Formula  Symmetry  Theory  Remark  net magnetic moment μ [μB per atom]
EuTlHfF7  Cmcm  PBE+U  -  0.70
BaSrTiRuO6  P4mm  vdW-DF2  doubtful  0.04